Simulation summary

## Ni2AgIn2, (0001)-cut slab, about 10 Å thick (on the ordered crystal's own axes), with Pd for the outermost In
DFT-LDA results
work function: 4.42 eV

## WMoS3Se [C2/m], freestanding sheet, 3 layers
HSE06+D3(BJ) results
conduction-band effective mass: 0.43 m_0

## VNbO4 [I-4m2], sulfur-for-oxygen substitution (next to 1 Nb and 2 V), 1 in 20
r²SCAN results
spin polarization near the Fermi level: 86.81 %
total magnetization of the cell: 9.783 μB
max. atomic spin moment m_s: 1.577 μB

## RuNiCuAl2 (100) [I4mm], 8.9 Å film
r²SCAN results
calculated E_gap: 0.00 eV

## Rh7Pt2 (0001) [P-31m], 6.6 Å film
mBEEF results
work function: 5.11 eV

## Se (111) [Pm-3m], 16.1 Å film
PET-OMat-S (machine-learned potential) results
surface formation energy: 0.25 J m⁻²
measured: Se (P3121): mean surface energy = 0.291 J/m² (sessile drop)

## HfTa2NbC4 (11-20) [R3m], 4.8 Å film
HISS results
work function: 3.92 eV

## RuRh3Co2 (11-20) [P3m1], 4.0 Å film
HSE results
net spin moment: 1.49 Bohr magnetons per atom